Al3RhRu2 (space group P4/mmm, tetragonal), manganese-for-rhodium substitution, 1 in 4 / DFT-HSE06 / substitution energy: 1.63 eV